{"compound": "three-coordinated O vacancy next to the Sn dopant in the polar phase of HfO2 (Δμ(O) = −2 eV)", "method": "r2SCAN (Freysoldt)", "trap depth of the first electron [eV]": 2.98, "optical trap depth of the first electron [eV]": 4.36, "binding energy [eV]": 0.151}